First-principles data

r2SCAN molecular dynamics predicts that a PKA on the Se sublattice of tungsten(IV) selenide (2H, 3-fold W-coordinated, 150 atoms at 0 K, r2SCAN+rVV10 cell, knock-on direction ~3° off [0001], 47° off a bond direction, 0.2 Å miss distance to the Se atom 3.3 Å downstream) has a peak kinetic energy of the most energetic secondary recoil for a primary recoil of 39.1 eV of 18.8 eV and a peak kinetic energy of the most energetic secondary recoil for a primary recoil of 42.8 eV of 22.7 eV.
r2SCAN on r2SCAN+rVV10 geometries gives substitutionally V-doped HfS2 (P-3m1, 2.08% of Hf sites, 3.1×10²⁰ cm⁻³) (neutral dopants periodically arranged in the layered bulk, cell fixed to the undoped r2SCAN+rVV10 one, spin-orbit interaction omitted) (remark: not checked against measurements) a total spin moment per impurity of 1 μ_B, a local spin moment m_V of 1.08 μ_B and a magnetic moment on the ligands of V of -0.11 μ_B.
r2SCAN+rVV10 gives the band of the In-O stretch of OH bonded to Al and In (mixed with the bend of OH bonded to Al and In; the higher in wavenumber of 2 such; one mode per cell) at the reacting site before the step O-H* + O-AlMe2* → (O)2AlMe* + CH4 (earlier: AlMe3 monomer binds at O-H and loses Me as CH4) on a-InGaZnO4 with 6.9 surface OH sites per nm² (slab model with a cell area of 1.2 nm²) (remark: such values missed their lab check in r2SCAN+rVV10; one small patch, and a learned potential made the glass; noisy force constants) a vibrational frequency in the harmonic approximation of 407 1/cm and a harmonic band position after H → D exchange of 386 1/cm.
HSE06-D3(BJ)//r2SCAN+rVV10 with a ωB97M-V cluster correction gives the reaction O-H* + TiCp(NMe2)3 → O-Ti(C5H5)(NMe2)2* + HNMe2 (first ligand exchange) on SiO2(101) (α-cristobalite, 4.9 single silanols/nm²) (computational cell spanning 1.63 nm^2) (remark: r2SCAN+rVV10 missed its lab check on barriers; a barrierless path may exist; a higher saddle may lie on the way; the saddle covers only a later part of the step) a barrier height relative to the starting point of the path of 0.25 eV and an energy of the activated complex with the isolated reactants taken as zero of -1.10 eV.
DFT-HSE06 predicts that the Sn-Pt pair (Sn_Si–Pt_Si) in elemental silicon-I (charge -1, spin 1/2, about C1 symmetry, nucleus: Si with 4 Si at 2.36 Å, 5.9 Å from the atom with the most spin, mean of 2 alike) (remark: sensitive to the k-mesh) has a site spin magnetisation (Voronoi-cell integration) of 0.032 electrons, a s-orbital spin population in the atom's PAW sphere of 0.004 electrons, a Np↑ − Np↓ in the atom's PAW sphere of 0.011 electrons and a d-orbital spin population in the atom's PAW sphere of 0.001 electrons.
PW6B95-D3(BJ)//ωB97X-D3(BJ) predicts that the reactant complex of the gas-phase oxidative addition CuCp + SiH2Cl2 → Cu(SiH2Cl)CpCl (singlet state) (remark: not checked against measurements) has an enthalpy change from the free reactants at 298 K of -91.4 kJ/mol.
r2SCAN+rVV10 predicts that a single Na adatom on Fe(100) (remark: this method missed its lab check on metal adatoms) has an adatom adsorption energy E_ads (gas-phase atom as zero, negative if bound) of -1.621 eV.
ωB97X-D3(BJ) predicts that the reactant adduct in the vapor-phase ligand-exchange step TiH3Br + BH3 → TiH4 + BH2Br (singlet state) has a B-Br internuclear distance for the bond formed in going from reactants to products of 3.96 Å and a Mayer bond order of the B–Br bond formed in the reaction of 0.00.